First-principles data

Formula  System  Theory  Mass-weighted displacement ΔQ between the charge states (+2/+1) [amu^½ Å]  Largest displacement of an atom between the charge states (+2/+1) [Å]
β-Ga2O3  lithium–vacancy defect pair (Li_Ga–V_O), on the Ga site with 4 O neighbours at a mean 1.84 Å and the O site with 3 Ga neighbours at a mean 1.91 Å, net spin 2 μB at charge +2 and 1 μB at charge +1  HISS  2.67  0.18